Calculated properties

At the HSE06 level, a neutral Mg self-interstitial (Mg_i) in Ga2Zn6Mg [Immm] (27-atom host supercell) shows a density of states within about 0.4 eV of the Fermi level of 0.237 states/eV per atom. According to r2SCAN+rVV10, Pt at the Ru position (Pt_Ru) in Ru2Sc3Mg [P4/mmm] (on 1 of 8 sublattice sites) has a density of states within about 0.4 eV of the Fermi level of 0.491 states/eV per atom. According to HSE06, As at the P position (As_P) (next to 2 Hf and 4 Zr) in ordered Hf0.25Zr0.75P [Pm-3m] (on 1 of 16 sublattice sites) has a density of states within about 0.4 eV of the Fermi level of 0.367 states/eV per atom. At the HSE06 level, Ti2NAs [P63/mmc] shows a density of states within about 0.4 eV of the Fermi level of 0.269 states/eV per atom. According to GAM, MgTiRh4Zn2 [P4/mmm] has a density of states within about 0.4 eV of the Fermi level of 0.444 states/eV per atom. At the N12 level, La4Al3InO4 [I4mm] shows a density of states within about 0.4 eV of the Fermi level of 0.456 states/eV per atom and an energy of mixing from LaInO and LaAlO in the P4/nmm structure of 5.840 meV/atom. According to PBEsol, a neutral Mg-on-In antisite in Mg3ZnIn2 [P4/mmm] (24-atom cell) has a density of states within about 0.4 eV of the Fermi level of 0.389 states/eV per atom. According to PBEsol, Fe at the Co position (Fe_Co) (site 5 of 5) in Co5Rh3Ru2 [P3m1] (with 20% iron) (remark: doubtful) has a density of states within about 0.4 eV of the Fermi level of 1.190 states/eV per atom, a spin polarisation near the Fermi level of -13.38 %, a net spin moment of the cell of 6.603 μB and a largest spin moment on one atom of 1.776 μB.